[r²SCAN+U] clinopyroxene CaMnGe₂O₆: principal EFG component Vzz at the Ca site = -3.10 ×10²¹ V/m², Ca quadrupolar asymmetry parameter ηQ = 0.78, Ca quadrupolar coupling constant CQ (absolute value) = 3.06 MHz, highest NQR transition frequency for Ca = 0.612 MHz, principal EFG component Vzz at the Mn site = 0.62 ×10²¹ V/m², Mn quadrupolar asymmetry parameter ηQ = 0.03